Ga-site Cr (Cr_Ga) in monoclinic Ga2O3 (charge +2, spin 1/2, on the Ga site with 4 O at a mean 1.84 Å, about Cs symmetry, nucleus: Cr with 4 O at 1.67 to 1.71 Å, part of the defect and with the most spin) was studied in PBEsol on HSE06 geometries (remark: transition-metal guests' couplings missed their lab check; the orbital term is left out, and may be large), where its isotropic ⁵³Cr hyperfine coupling constant equals 15.6 MHz and its anisotropic hyperfine constant b of ⁵³Cr (A∥ = a + 2b) equals -21.6 MHz.
In-site Cr (Cr_In) in bixbyite In2O3 (space group Ia-3) (charge 0, spin 3/2, on the In site with 6 O at a mean 2.18 Å, about S6 symmetry, nucleus: Cr with 6 O at 2.05 Å, part of the defect and with the most spin) was studied in r2SCAN on HSE06 geometries (remark: transition-metal guests' couplings missed their lab check; the orbital term is left out, and may be large; in a test radical the isotropic part was over 25% off the all-electron value), where its isotropic ⁵³Cr hyperfine coupling constant equals 26.7 MHz and its anisotropic hyperfine constant b of ⁵³Cr (A∥ = a + 2b) equals -1.25 MHz.
Within DFT-HSE06, Si-site Cr (Cr_Si) in beta-Si3N4 (charge 0, spin 1, about Cs symmetry, nucleus: Cr with 4 N at 1.79 to 1.84 Å, part of the defect and with the most spin) (remark: transition-metal guests' couplings missed their lab check; the orbital term is left out, and may be large) is found to have an isotropic ⁵³Cr hyperfine coupling constant of 20.4 MHz and an anisotropic hyperfine constant b of ⁵³Cr (A∥ = a + 2b) of 4.95 MHz.
Al-site Cr (Cr_Al) in alpha-Al2O3 (space group R-3c) (charge 0, spin 3/2, about C3 symmetry, nucleus: Cr with 6 O at 1.94 to 1.99 Å, part of the defect and with the most spin) was studied in DFT-HSE06 (remark: transition-metal guests' couplings missed their lab check; the orbital term is left out, and may be large), where its isotropic ⁵³Cr hyperfine coupling constant equals 29.9 MHz and its anisotropic hyperfine constant b of ⁵³Cr (A∥ = a + 2b) equals -0.29 MHz.
The Cr-C pair (Cr_i–C_Si) in diamond cubic Si (charge 0, spin 2, about Cs symmetry, nucleus: Cr with 1 C at 2.08 Å and 8 Si at 2.39 to 2.95 Å, part of the defect and with the most spin) was studied in DD-PBE0 on HSE06 geometries (remark: transition-metal guests' couplings missed their lab check; the orbital term is left out, and may be large), where its isotropic ⁵³Cr hyperfine coupling constant equals 8.82 MHz and its anisotropic hyperfine constant b of ⁵³Cr (A∥ = a + 2b) equals -2.89 MHz.
Ga-site Cr (Cr_Ga) in monoclinic InGaZnO4 (space group P2/m) (Ga and Zn ordered in rows, charge +1, spin 1, about Cs symmetry, nucleus: Cr with 5 O at 1.75 to 2.09 Å, part of the defect and with the most spin) was studied in DFT-HSE06 (remark: transition-metal guests' couplings missed their lab check; the orbital term is left out, and may be large), where its isotropic ⁵³Cr hyperfine coupling constant equals 26.2 MHz and its anisotropic hyperfine constant b of ⁵³Cr (A∥ = a + 2b) equals -11.9 MHz.
Within DD-PBE0 on HSE06 geometries, Si-site Cr (Cr_Si) in 4H-SiC (space group P63mc) (4H polytype, charge +1, spin 1/2, on the hexagonal site of Si, about C1 symmetry, nucleus: Cr with 4 C at 1.89 to 1.90 Å, part of the defect and with the most spin) (remark: transition-metal guests' couplings missed their lab check; the orbital term is left out, and may be large) is found to have an isotropic ⁵³Cr hyperfine coupling constant of 16.5 MHz and an anisotropic hyperfine constant b of ⁵³Cr (A∥ = a + 2b) of 19.3 MHz.